{"formula": "α-cristobalite SiO2(101) with 4.9 NH2 per nm²", "case": "band of the symmetric N-H stretch of weakly hydrogen-bonded NH2 bonded to Si (one mode per cell) at the reacting site before the step N-H* + SiMe3(NMe2) → N-SiMe3* + HNMe2, 1.6 nm² cell", "xc": "r2SCAN+rVV10", "remark": "such values missed their lab check in r2SCAN+rVV10; one of several forms of this termination", "harmonic wavenumber [cm-1]": 3460, "harmonic wavenumber with D in place of H [cm-1]": 2509}
{"formula": "otherwise H-covered Si(110)", "case": "band of the Si-H stretch of SiH bonded to three Si (mixed with the Ge-H stretch of GeH3 bonded to Si; 2 modes per cell) at the reacting site before the step GeH3* → GeH* + H2(g) (at two bonded surface atoms (Si-GeH3 and Si-H)), 1.3 nm² cell", "xc": "DFT-PBEsol", "harmonic wavenumber (intensity-weighted mean) [cm-1]": 2087}
{"formula": "monoclinic HfO2", "sg": "No. 14", "case": "silicon–tin complex (SiHf–SnHf), charge -2, C1 symmetry, local vibrational mode: the 3rd highest of 3", "xc": "RPBE at r2SCAN's lattice", "remark": "its lab check passed, but had no case like this; the structure may be metastable in r2SCAN; may lie within the host's longitudinal optical band", "harmonic wavenumber [cm-1]": 820}
{"formula": "beta-Si3N4", "case": "titanium–hydrogen complex (Ti_Si–H_i), charge +1, C1 symmetry, local vibrational mode: the 2nd highest of 4, a bend or wag of H across its bond to N", "xc": "PBEsol at r2SCAN's lattice", "harmonic wavenumber [cm-1]": 1340}